Calculated properties

According to DFT-PBEsol, Ti4InMgC2 in P-6m2, No. 187 has a lowest optical phonon at the zone centre (negative if imaginary) of 63.50 cm⁻¹, a resistivity from phonons at 300 K (in the basal plane) of 13.52 μΩ cm, a resistivity from phonons at 300 K (along c) of 116.4 μΩ cm, an electron-phonon coupling constant λ of 0.186 and an electrons' mean free path at 300 K of 9.811 nm.
At the r²SCAN+D3(BJ) level, ordered Hf0.5Zr0.5SeTe in P-3m1, No. 164 (+1% equibiaxial strain in (0001)) shows a lowest optical phonon at the zone centre (negative if imaginary) of 21.30 cm⁻¹.